DFT results

Pt3VSSe7 (space group Pm), neutral S on the Pt site (site 2 of 3), 24-atom cell by N12 -> average DOS within approximately ±0.4 eV of the Fermi level 0.354 states/eV per atom, spin polarization P close to the Fermi level 39.74 %, total spin magnetic moment of the cell 2.586 μ_B, highest spin magnetic moment among all atomic sites 1.294 μ_B